DFT results

Formula, Space group, Case, Method, Remark, Ionization potential (IP) [eV]
P2 Pd1 S6, "C2, No. 5", "isolated sheet, 1 monolayer", r²SCAN+D3(BJ), -, 6.42
Ba2 Bi2 Mg1, "Cmc2₁, No. 36", "(100) surface, film thickness 9.9 Å", r2SCAN, -, 3.50
Pd2 Pt1 Se3 Te3, -, isolated sheet, LDA, doubtful, 4.93
MgZnSn6O8, -, sheet, LAK, doubtful, 3.30
C4 Mo1 Si1 W2, "P3m1, No. 156", "(112̄0) surface, film thickness 4.7 Å", r²SCAN+SOC, -, 4.65
Hg2 S3 Zn1, "Cmc2₁, No. 36", "(010) surface, film thickness 10.5 Å", HSE06, -, 6.24
C1 Mg1 N2, "P6₃/mmc, No. 194", "(112̄0) surface, film thickness 8.1 Å", r2SCAN, -, 5.34
Pb1 S1 Se2 Sn2, "I4/mmm, No. 139", "(110) surface, film thickness 14.8 Å", PBEsol, -, 3.93